First-principles data

Formula	Symmetry	Method	Result
GaAlSb2	R3m	HSE06@PBE	computed band gap 0.62 eV
CuCo$_{2}$MnGe$_{2}$	No. 164	PET-OMat-S (machine-learned potential)	ΔH$_{f}$ -0.12 eV per atom